Calculated properties

Task: estimate the PBEsol (partly with r²SCAN force constants) + T-matrix and Boltzmann transport result for Ta on In's site in ZnInGaO4 in R3m (ordered model, charge +2, no free-carrier scattering, 1e20 defects/cm³, 300 K, relaxation-time approximation) (remark: the same calculation in r2SCAN missed its lab check on dopants that give free carriers; the defect's scattering is probably a little low; the real, disordered material conducts heat much less well).
Answer: phonon frequency at 50% thermal conductivity accumulation 1.3 THz and phonon mean free path at 50% cumulative thermal conductivity 260 nm